Computed values

According to r²SCAN ΔSCF, carbon on the oxygen site complexed with a vacant oxygen site in alpha-aluminum oxide (charge 0, atom: C with 4 Al at 1.87 to 1.99 Å, part of the defect) (remark: such values missed their lab check) has an initial-state component of the C 1s XPS chemical shift, referenced to carbon substituting for aluminum in the +1 charge state of -10.99 eV.